dissociation of adsorbed CHCHCH into adsorbed C2H2 and CH on the Si-terminated CoSi2(111) surface
functional: r2SCAN+rVV10//rev-vdW-DF2
remark: not checked against measurements
reaction energy for separately adsorbed reactants and products: 0.56 eV

tungsten in Im-3m, randomly distributed H interstitials, 12.0 defects per 100 lattice sites
functional: GGA-PBEsol
closest H···H contact: 2.18 Å
minimum H–W nearest-neighbor distance: 1.81 Å
closest W···W contact: 2.62 Å

gaseous PO(OMe)2, name: dimethoxooxophosphorus
functional: binary-encounter-Bethe (BEB) theory on Hartree-Fock orbitals with an ωB97M-V threshold
remark: not checked against measurements
70 eV total electron ionisation (EI) cross-section: 11.6 Å²
100 eV total electron ionisation (EI) cross-section: 11.8 Å²
200 eV total electron ionisation (EI) cross-section: 9.93 Å²
500 eV total electron ionisation (EI) cross-section: 6.08 Å²
1000 eV total electron ionisation (EI) cross-section: 3.75 Å²

O vacancy in the vicinity of the a-In3GaZn2O8/a-Al2O3 interface, mixed Al/In coordination (2 Al, 1 In), 2.0 Å inside a-Al2O3 from interface 1
functional: HSE
remark: one site in one model; a metastable level; includes a wider rearrangement of the stack; not converged with the cell's size; this method missed its lab check; includes rebonding
vertical trap level E_T − E_V(a-In3GaZn2O8) for charge +1 → 0: 2.96 eV
E_rel (q: +1 → 0, after the vertical transition): 0.76 eV
vertical trap level E_T − E_V(a-In3GaZn2O8) for charge 0 → +1: 0.95 eV
E_rel (q: 0 → +1, after the vertical transition): 1.26 eV
mass-weighted structural difference between the equilibrium geometries in charge states +1 and 0: 4.2 amu^½ Å

antipolar Pbca Hf0.5Zr0.5O2 co-doped with 6.25% Al and 3.12% Ge on the cation sublattice and charge-compensated by 1.56% vacancies on the O sublattice, σ = 0, single SQS configuration, Zr15Hf14Al2GeO63
functional: r2SCAN+rVV10
remark: not checked against measurements
shortest pseudocubic lattice parameter: 4.996 Å
intermediate-length cell edge in the pseudocubic setting: 5.030 Å
longest pseudocubic lattice parameter: 5.202 Å

gaseous Mo(CO)4(OH2), name: aquatetracarbonylmolybdenum
functional: ωB97X-D3(BJ)
Hirshfeld partial charge on molybdenum: 0.30 e
lowest net charge of one carbonyl ligand from Hirshfeld population analysis: -0.18 e
highest net charge on an individual carbonyl ligand from Hirshfeld population analysis: -0.10 e
Hirshfeld charge on the aqua ligand: 0.23 e

aqueous oxidation of the Ge-Si bond of GeH-Si at a corner of a ten-atom cage cut from silicon and capped with H, as on a (111) face, with Si elsewhere (a cluster model of SiGe) by peracetic acid, 3 extra explicit H2O, [etchant] = 1 M, multistep oxidation pathway
functional: ωB97M-V/SMD//B3LYP-D4
remark: this method missed its lab check; ωB97M-V's barriers for Ge and SiGe are far above those from measured etch rates
ΔG‡(25 °C, largest rise from reactants or any earlier minimum): 115.3 kJ/mol
log10 of the per-bond transition state theory rate in s⁻¹ at 25 °C in 1 M etchant: -7.4
log_10 of the second-order transition-state theory rate constant per bond in M⁻¹ s⁻¹ (25 °C, dilute limit): -7.4

wurtzite GaN containing 33.3 at.% gadolinium relative to total cations, (0001) film, +1% biaxial strain, one Ga32Gd16N48 SQS
functional: r2SCAN+rVV10
remark: not checked against measurements
k_t^2: 9.5 %

isolated C⁰–Ne⁰ atom pair, lowest-energy electronic solution found, vs. two non-interacting atoms
functional: scalar-relativistic LDA
remark: not checked against measurements
interaction potential at an internuclear distance of 2.2 Å: -0.095 eV
interaction potential at an internuclear distance of 2.4 Å: -0.089 eV

amorphous indium zinc oxide (In:Zn = 1:5 in atomic ratio) with interstitial oxygen, charge -1, with O bonded to Zn at 1.97 Å, Zn at 2.02 Å, Zn at 2.13 Å, In at 2.21 Å
functional: r²SCAN
remark: a learned potential made the glass
net Bader charge of that oxygen atom: -1.11 e

bare Co(0001) surface, inhibitor layer of 3-hexyne (bound by hexyne → C6H9* + ½ H2), surface cell area 1.47 nm²
functional: r2SCAN+rVV10
remark: this method missed its lab check on layers' densities and losses
saturation uptake per unit area, until sites run out or further molecules gain over 2.0 eV less than the first: 3.4 molecules per nm²

Ir(111) with one fcc-bound O atom per four top-layer Ir atoms (2×2 periodicity), Si atom (bonded to O and 3 Ir of the surface) of reacted SiH3 (split into Si (on Ir and O), OH (with O from the slab, with no bond to the surface) and 2 × H (on Ir)), θ = 0.98 nm⁻²
functional: r2SCAN ΔSCF on r2SCAN+rVV10 geometries
remark: not checked against measurements; other products may be lower
ΔBE(Si 2p3/2) vs. Si bonded to 4 H in gas-phase SiH4, after adding the work function Φ of the adsorbate-free surface: -0.96 eV
initial-state Si 2p3/2 binding energy shift (vs. Si bound to 4 H in gaseous SiH4, work function of the adsorbate-free surface added): 2.63 eV
core-hole screening part of ΔE_B(Si 2p3/2) relative to Si coordinated by 4 H in SiH4(g), with the adsorbate-free work function Φ added: -3.59 eV

PCl3 adsorbed on Ru(0001) precovered with 1 ML H in fcc hollows, molecularly adsorbed at 0.99 per nm²
functional: r2SCAN+rVV10
remark: not checked against measurements
adsorption energy (negative if bound): -0.80 eV

germanium triphosphide in R-3m, r2SCAN-optimized geometry
functional: r²SCAN
G/A (ballistic) across (0001): 0.405 ×10¹⁵ S/m²
G/A (ballistic) across (10-10): 0.293 ×10¹⁵ S/m²
G/A (ballistic) across (11-20): 0.301 ×10¹⁵ S/m²
G/A (ballistic) across (10-11): 0.326 ×10¹⁵ S/m²

fully strained (unrelaxed in-plane) epitaxial Ir layer on V(110)
functional: rev-vdW-DF2
remark: the same calculation in r2SCAN+rVV10 missed its lab check on wetting
ΔE_f (ML 1) per atom vs. unstrained bulk metal, negative for wetting: -0.58 eV
ΔE_f (ML 2) per atom vs. unstrained bulk metal: 0.64 eV
ΔE_f (ML 3) per atom vs. unstrained bulk metal: 0.45 eV
Δγ for the first monolayer, bulk-metal reference: -1.47 J/m^2
cohesive energy per atom of the first monolayer on the substrate, including film–substrate bonding, vs. free atoms (positive = bound): 8.29 eV
energy change per atom on swapping the first monolayer with the substrate's outermost layer: 0.38 eV

a free-standing (001) film of 5 cation layers cut from brookite (Pbca) TiO2, indexed on a 9.2 × 5.4 × 5.1 Å cell, bare
functional: r2SCAN+rVV10
remark: this method missed its lab check
surface relaxation of the metal-layer spacing d_1,2 compared with the bulk crystal (first layer outermost, mean of both surfaces): 9.1 %
surface relaxation of the metal-layer spacing d_2,3 compared with the bulk crystal (first layer outermost, mean of both surfaces): -0.4 %

wurtzite GaN containing 41.7 at.% scandium relative to total cations, σ = 0, single SQS configuration, Ga28Sc20N48
functional: HSE
remark: not checked against measurements
longitudinal sound velocity v_33^D: 7.00 km s⁻¹

InAs:Zn (F-43m, N_Zn = 2.8×10²⁰ cm⁻³, 1.56% of In sites), ordered neutral dopants, r2SCAN+rVV10 lattice parameters of the pristine host, spin-orbit coupling neglected
functional: LAK on r2SCAN geometries
remark: not checked against measurements
Fermi level position below the valence band maximum: 0.109 eV
depth of the Fermi level below the CBM: 0.695 eV

hydroxylated ZrO2(-111) in the monoclinic phase, with 4.5 bridging OH/nm², reaction O-H* + MoCl5 → O-MoCl4* + HCl at a full inhibitor layer of aniline (bound by aniline + OH* → C6H6N* + H2O; 2.3 per nm²), supercell area 1.33 nm², p_gas = 10 Pa
functional: transition-state theory on r2SCAN+rVV10
remark: not checked against measurements; from a constrained structure, not a true saddle; the separated products may be too high; with estimated vibrations
log10 of the net rate per site in s⁻¹ at 250 °C, ignoring competing reactions: -0.2
log10 of the net rate per site in s⁻¹ at 400 °C, ignoring competing reactions: 2.7
log10 of the net rate per site in s⁻¹ at 550 °C, ignoring competing reactions: 3.7

the gas-phase oxidative addition Ru(CO)3 + N2H4 → Ru(NH2)2(CO)3
functional: transition-state theory with Eckart tunneling on PW6B95-D3(BJ)//ωB97X-D3(BJ)
remark: the same calculation in ωB97M-V missed its lab check on rates; spin-contaminated; a lower saddle may exist; may be far slower at low pressure
log10 of the bimolecular rate constant in cm³/(molecule·s) at 100 °C (high-pressure limit): -14.6
log10 of the bimolecular rate constant in cm³/(molecule·s) at 200 °C (high-pressure limit): -14.7
log10 of the bimolecular rate constant in cm³/(molecule·s) at 300 °C (high-pressure limit): -14.6
log10 of the bimolecular rate constant in cm³/(molecule·s) at 400 °C (high-pressure limit): -14.6

shorted PbTiO3-based FeCAP (P4mm phase, (001) orientation) with Pt(001) electrodes, 17 cation planes thick, ending in PbO, fcc Pt strained to fit the film, single domain, with Ba in place of all the outermost cations at its top interface
functional: PBEsol on r2SCAN+rVV10 geometries
remark: not checked against measurements; carriers spilled into the film in r2SCAN+rVV10, so barriers and fields reflect a pinned band edge, not the interface; an interface reacted
difference in average electron barrier height of the two interfaces (polarization up minus down): -0.60 eV

O vacancy in the vicinity of the a-SiO2/a-ZrO2 interface, 1.5 Å into the amorphous SiO2 from interface 1, total charge +1, reaction: H in the O vacancy → the vacancy + H on a nearby anion
functional: r²SCAN
remark: one path at one site in one model; may include a change elsewhere in the stack; not checked against measurements
barrier for the forward reaction: 2.51 eV
activation energy of the reverse reaction: 0.43 eV
reaction energy (negative = exothermic): 2.08 eV

HfO2(-111) (monoclinic, hydroxylated, terminal OH 2.3/nm², bridging OH 2.3/nm²), band of the bend of OH bonded to two Hf (the higher in wavenumber of 2 such; 2 modes per cell) at the reacting site before the step O-H* + HfCl4 → O-HfCl3* + HCl, 1.3 nm² surface cell
functional: r2SCAN+rVV10
remark: such values missed their lab check in r2SCAN+rVV10
ω_harm (lowest mode of the band): 1079 cm-1
highest harmonic frequency in the band: 1088 cm-1

low-density amorphous structure of InGaZnO4 at 5.53 grams per cubic centimetre, O atom (bonded to 3 In and 1 Zn; 3.37 Å from the defect) at an O vacancy (charge +2; the missing O was bonded to 1 In, 1 Ga and 1 Zn; nearest metals Zn at 2.4 Å, In at 2.5 Å, Ga at 2.7 Å, Zn at 3.0 Å and In at 3.2 Å)
functional: r²SCAN
remark: such values missed their lab check; a learned potential made the glass
C_Q(¹⁷O): -1.81 MHz
EFG tensor asymmetry: 0.53

SiMe3(NMe2) adsorbed on Si(100)-(2×1), with one NH2 and one H on each dimer, and every NH2 on the same side of the row, molecularly adsorbed at 0.85 per nm²
functional: ωB97M-V//r2SCAN+rVV10
remark: not checked against measurements
adsorption energy (negative if bound): -0.61 eV

polar o-phase (Pca21) Hf0.5Zr0.5O2 (111) film with 3 layers of metal ions and vacuum on both sides, spontaneous polarization along c, Hf and Zr on alternating atomic planes, 1 × 2 lateral cell, positive face gains and negative face loses 1 O²⁻ per 91 Å²
functional: r2SCAN+rVV10
remark: not checked against measurements
mean bond length of oxygen with 2 cation neighbours on the negatively polarised face: 2.01 Å
average Bader charge of O bonded to 2 cations at the negative polar face: -1.27 e
mean bond length of oxygen with 3 cation neighbours on the negatively polarised face: 2.15 Å
average Bader charge of O bonded to 3 cations at the negative polar face: -1.33 e
mean bond length of oxygen with 4 cation neighbours on the negatively polarised face: 2.18 Å
average Bader charge of O bonded to 4 cations at the negative polar face: -1.34 e

added Co atom in a-SiOCN (11% H), q = +2 e, Fermi level in mid-gap, arithmetic mean over the global-minimum sites of the cells
functional: DD-PBE0 on r2SCAN geometries
remark: not checked against measurements; the glass is a bond-switching model
solution energy with a gas-phase Co atom as reference: -0.59 eV

the reaction CHCH2CHC* → CCH2CHC* + H* on Rh(211)
functional: rev-vdW-DF2
remark: this method missed its lab check
activation energy (E_a) relative to the adsorbed reactant state: 0.47 eV

amorphous Si2N2O with 1.7 NH2, 3.4 OH and 3.4 NH per nm², reaction OH* + BuSH → SBu* + H2O (BuSH = butanethiol), 1.18 nm² cell
functional: r2SCAN+rVV10
remark: its edge-sharing tetrahedra may be unusually reactive; one patch of a glass that a learned potential made; the slab has a lower form
length of the Si-S bond created by the reaction, measured in the product: 2.16 Å

wurtzite GaN in P63mc, B on Ga's site next to interstitial N, charge -1
functional: r²SCAN
remark: such values missed their lab check, which had only other elements
initial-state Ga 2p BE shift vs. pristine bulk (one atom, 2.3 Å from defect center): -0.77 eV
ΔE_B(Ga 2p) relative to the perfect crystal (initial state, mean of 2 atoms 2.9 Å from the defect centre): -0.55 eV
mean Ga 2p BE shift vs. defect-free bulk in the initial-state approximation (2 atoms 3.2 Å from the defect centre, lower-valued of 2 groups at this distance): -0.53 eV
initial-state Ga 2p core-level shift (CLS, binding-energy scale) from pristine bulk for one atom in the shell 3.2 Å from the defect center, higher in value of the shell's 2 site classes: -0.42 eV
ΔE_B(Ga 2p) relative to the perfect crystal (initial state, mean of 2 atoms 3.6 Å from the defect centre): -0.36 eV

gas-phase electron-impact dissociative ionization e + WF(OH) → W(OH)⁺ + F + 2e
functional: ωB97M-V//ωB97X-D3(BJ)
remark: not checked against measurements; a ground state's spin is unsure
E_th (thermochemical, 0 K): 13.90 eV

gas-phase dissociative electron attachment e⁻ + TiMeF2 → TiF2⁻ + CH3
functional: B2GP-PLYP-D3(BJ)//ωB97X-D3(BJ)
remark: not checked against measurements
E_th (thermochemical, 0 K): 1.72 eV